Hf3ZrS7Te in P3m1, Y substituting for Zr, 1 in 4 by LDA (remark: doubtful: it includes the strain energy of another functional's geometry) -> substitution energy -0.2 eV
tetragonal zircon BiVO4 in I41/amd, Hf substituting for Bi, 1 in 6 by GGA-PBEsol -> substitution energy -4.5 eV
Nb5Al in C2/m, cadmium incorporated on the aluminum sublattice (CdAl), 1 out of 4 by MACE-MPA-0 (machine-learned potential) -> substitution energy 1.2 eV
Si8Ge3Sn5 in P1, carbon incorporated on the tin sublattice (CSn) (next to 1 Ge and 3 Si), 1 out of 10 by r2SCAN+SOC (remark: doubtful: it includes the strain energy of another functional's geometry) -> substitution energy 2.2 eV
K2P3 in Fddd, strontium incorporated on the potassium sublattice (SrK) (8-fold site), 1 out of 16 by MACE-MPA-0 (machine-learned potential) -> substitution energy -0.6 eV
4Hb-TaS2 in P63/mmc, Zn substituting for Ta (site 2 of 2), 1 in 12 by r2SCAN+D3(BJ)-ATM -> substitution energy 3.6 eV
ScCo2ZnGe2 in P-3m1, magnesium incorporated on the zinc sublattice (MgZn), 1 out of 6 by N12 (remark: doubtful: it includes the strain energy of another functional's geometry) -> substitution energy 0.0 eV
Ti4CrC2N3 in R3m, sulfur incorporated on the nitrogen sublattice (SN) (site 1 of 3), 1 out of 12 by MACE-MPA-0 (machine-learned potential) -> substitution energy 1.4 eV
Ca3Pt8In in R3m, Zn substituting for In, 1 in 4 by HSE (remark: doubtful: it includes the strain energy of another functional's geometry) -> substitution energy 0.5 eV
SrRh2P2 in I4/mmm, arsenic incorporated on the phosphorus sublattice (AsP), 1 out of 10 by PET-OMat-S (machine-learned potential) -> substitution energy 0.4 eV
chalcopyrite copper aluminum disulfide, platinum incorporated on the aluminum sublattice (PtAl), 1 out of 8 by GGA-PBEsol -> substitution energy 3.4 eV
Sr2Ga3Al5 in C222, nickel incorporated on the aluminum sublattice (NiAl) (site 2 of 4), 1 out of 15 by HSE -> substitution energy -0.6 eV
Y4As3Te in Pmmm, phosphorus incorporated on the tellurium sublattice (PTe), 1 out of 4 by GGA-PBEsol (remark: doubtful) -> substitution energy -0.7 eV
NbW3S6Se2 in Imm2, molybdenum incorporated on the tungsten sublattice (MoW) (next to 6 S), 1 out of 6 by LDA (remark: doubtful: it includes the strain energy of another functional's geometry) -> substitution energy -0.2 eV
Sc2Ni6B in Fm-3m, Al substituting for B, 1 in 4 by GGA-PBEsol -> substitution energy 1.6 eV
Ti6PdSn in Pm-3, zirconium incorporated on the titanium sublattice (ZrTi), 1 out of 24 by r²SCAN -> substitution energy 0.2 eV
tritin tetroxide in P21/c, thallium incorporated on the tin sublattice (TlSn) (3-fold site), 1 out of 12 by PET-OMat-S (machine-learned potential) (remark: doubtful: it includes the strain energy of another functional's geometry) -> substitution energy 1.8 eV
CsCl-type TmCd in Pm-3m, Sn substituting for Cd, 1 in 16 by GGA-PBEsol (remark: doubtful) -> substitution energy -0.9 eV
BaCa3Pd in Pm-3m, Cd substituting for Pd, 1 in 8 by HSE (remark: doubtful) -> substitution energy 1.5 eV
Eu2OI2 in Ibam, nitrogen incorporated on the oxygen sublattice (NO), 1 out of 6 by GGA-PBEsol -> substitution energy 3.4 eV
BaCuAlSi2 in I-4m2, zinc incorporated on the silicon sublattice (ZnSi), 1 out of 10 by r²SCAN -> substitution energy 0.0 eV
Y8C3NS4 in R-3m, tellurium incorporated on the sulfur sublattice (TeS) (site 2 of 2), 1 out of 8 by r²SCAN -> substitution energy 2.6 eV
YMn2Al2C in P4/mmm, germanium incorporated on the carbon sublattice (GeC), 1 out of 4 by r²SCAN -> substitution energy -0.6 eV
TiNb2C2 in C2/c, silver incorporated on the titanium sublattice (AgTi), 1 out of 6 by PET-OMat-S (machine-learned potential) -> substitution energy 4.4 eV